Formula & Space group & Method & a [angstrom] & Cell parameter along the b axis [angstrom] & Lattice constant c [angstrom] & ρ_calc [g/cm3] & Average nearest-neighbor distance ⟨dNN⟩ [angstrom] & Lattice parameter β (conventional cell) [deg] \\
\hline
ordered Sn0.25Si0.25Ge0.5 & C2/m & r2SCAN & 13.72 & 4.111 & 7.146 & 4.883 & 2.461 & 99.84 \\